Computed values

La8Sb3As2S3 (C2/m), under uniaxial strain of -1% in the [001] direction
functional: PBEsol
density of states within about 0.4 eV of the Fermi level: 0.380 states/eV per atom
energy relative to the unstrained cell: 0.724 meV/atom
uniaxial stress, positive in tension: -0.780 GPa

MgNi2Te3 (P6322)
functional: MGGAC
density of states within about 0.4 eV of the Fermi level: 0.570 states/eV per atom

ordered GaSb0.5P1.5 (P3m1), at the lattice parameters of Ga2AlP3
functional: PBEsol
density of states within about 0.4 eV of the Fermi level: 0.241 states/eV per atom

MnFe5Al6 (P4/mmm)
functional: PBEsol+SOC
density of states within about 0.4 eV of the Fermi level: 1.098 states/eV per atom
largest spin moment on one atom: 2.153 μB
largest orbital moment on one atom, in size: 0.045 μB

TaW3Se6Te2 (P-6m2)
functional: HSE06+D3(BJ)
density of states within about 0.4 eV of the Fermi level: 0.214 states/eV per atom

Pb2S3 (P21/c)
functional: PBEsol
density of states within about 0.4 eV of the Fermi level: 0.293 states/eV per atom

InSn2Sb3 (Cmcm)
functional: HSE06
density of states within about 0.4 eV of the Fermi level: 0.413 states/eV per atom

Zr4HfAlN6 (C2/m), +1% biaxial strain in the (001) plane
functional: LDA
density of states within about 0.4 eV of the Fermi level: 0.280 states/eV per atom

Cu2MnSbS4 (Fmm2), parallel magnetic moments
functional: BEEF-vdW
density of states within about 0.4 eV of the Fermi level: 0.365 states/eV per atom
spin polarisation near the Fermi level: 51.76 %
largest spin moment on one atom: 3.968 μB

TaSn2PtSe8 (P3m1)
functional: revTPSS
density of states within about 0.4 eV of the Fermi level: 0.216 states/eV per atom

Ta3MoN2 (P-3m1), P-3m1 ordered phase, 12% dissimilar pairs
functional: GAM
density of states within about 0.4 eV of the Fermi level: 0.545 states/eV per atom

ordered Zr0.25Ti1.75N (Amm2), under uniaxial strain of +2.4% in the [100] direction
functional: r2SCAN
density of states within about 0.4 eV of the Fermi level: 0.494 states/eV per atom
energy relative to the unstrained cell: 8.420 meV/atom
uniaxial stress, positive in tension: 8.705 GPa

Fe2Ni9Pb (P4/mmm)
functional: PBEsol
density of states within about 0.4 eV of the Fermi level: 0.815 states/eV per atom
spin polarisation near the Fermi level: -41.80 %
shear modulus (Hill average): 84.63 GPa
Young's modulus (Hill average): 222.2 GPa
elastic constant C11: 284.6 GPa
elastic constant C12: 154.0 GPa

Al2W2O7 (C2/m)
functional: HSE03
density of states within about 0.4 eV of the Fermi level: 0.164 states/eV per atom

Ti5Mo3 (P4/mmm)
functional: PBEsol
remark: doubtful: it relaxed to a cell whose proportions differ from the given one's by over 8%
density of states within about 0.4 eV of the Fermi level: 1.480 states/eV per atom
highest zone-centre vibration of the computed cell: 275.2 cm⁻¹

Nb4MoGa (P4/mcc), at the lattice parameters of Hf4MoGa
functional: r2SCAN
density of states within about 0.4 eV of the Fermi level: 1.119 states/eV per atom
elastic constant C11: 152.9 GPa
elastic constant C12: 85.20 GPa
elastic constant C13: 68.10 GPa
elastic constant C33: 178.5 GPa
elastic constant C44: -29.13 GPa